DFT-PBEsol predicts that orthorhombic Al2 As3 In1 in Imm2 (external pressure of 4 GPa) (remark: without LO-TO splitting) has a highest Γ-point phonon frequency of 377 1/cm. PET-MAD-S 1.6 (machine-learned potential) gives trigonal Hf1 N6 W1 Zr4 in P3m1 (remark: without LO-TO splitting) a highest Γ-point phonon frequency of 647 1/cm.